TiSn3S4Te4 (C2/m) by PET-OMAD-S (machine-learned potential) => enthalpy of formation -0.44 eV/atom
YGaO3 (R32) by PBE (remark: doubtful: it includes the strain energy of another functional's geometry) => enthalpy of formation -2.55 eV/atom
zinc silicon nitride (P3m1) by PET-OMat-S (machine-learned potential) => enthalpy of formation -0.53 eV/atom
lanthanum nickel carbide (Amm2) by PBE => enthalpy of formation -0.32 eV/atom
Ga2AlPAs2 (C2) by PBE (remark: doubtful: it includes the strain energy of another functional's geometry) => enthalpy of formation -0.41 eV/atom
ordered Sb2Se1.5S1.5 (P2/m), 2D slab, 1L by PBEsol+D3(BJ) (remark: doubtful: it includes the strain energy of another functional's geometry) => enthalpy of formation -0.21 eV/atom
beta′-CuZn by PBE => enthalpy of formation -0.08 eV/atom [observed: formation enthalpy = -23.45 kJ/mol (β′, 298 K)]
ordered AgBr0.5I0.5 (C2/m) by PET-OMat-S (machine-learned potential) => enthalpy of formation -0.36 eV/atom
Sn5ZnO6 (Pmm2) by vdW-DF (remark: doubtful: it includes the strain energy of another functional's geometry) => enthalpy of formation -1.26 eV/atom
YTaC2 (R-3m) by LDA => enthalpy of formation -0.58 eV/atom
CuSnO2 (P4mm) by PBE+D3(BJ) => enthalpy of formation -0.82 eV/atom
MgCd3Pb2O8 (R-3m) by r²SCAN (remark: doubtful: it includes the strain energy of another functional's geometry) => enthalpy of formation -1.36 eV/atom
AuGaAl (R-3m) by PBEsol => enthalpy of formation -0.36 eV/atom
TiSeTe (R3m), 2D slab, 1L by MACE-MPA-0 (machine-learned potential) (remark: doubtful: it includes the strain energy of another functional's geometry) => enthalpy of formation -0.84 eV/atom
Ba2N2C2S2ICl (Pm) by revPBE (remark: doubtful: it includes the strain energy of another functional's geometry) => enthalpy of formation -0.94 eV/atom
Mg2SnGeO6 (R3) by r²SCAN => enthalpy of formation -2.36 eV/atom
Al4SnSiO10 (Amm2) by PBEsol => enthalpy of formation -2.75 eV/atom
PbGeO4 (Cmmm) by r²SCAN (remark: doubtful: it includes the strain energy of another functional's geometry) => enthalpy of formation -1.34 eV/atom
ZnSiBi2 (R3m) by PBE+D4 (remark: doubtful: it includes the strain energy of another functional's geometry) => enthalpy of formation 0.33 eV/atom
CoNi2Si6 (Immm) by PBEsol => enthalpy of formation -0.52 eV/atom
MgZnSiO4 (C2/m) by SCAN (remark: doubtful: it includes the strain energy of another functional's geometry) => enthalpy of formation -2.63 eV/atom
Nb3Br8 (R-3m) by PBE (remark: doubtful: it includes the strain energy of another functional's geometry) => enthalpy of formation -1.06 eV/atom
Hf2SiGeO8 (Immm) by RPBE (remark: doubtful: it includes the strain energy of another functional's geometry) => enthalpy of formation -2.43 eV/atom
L12 HfRh3 by PET-OMat-S (machine-learned potential) => enthalpy of formation -0.75 eV/atom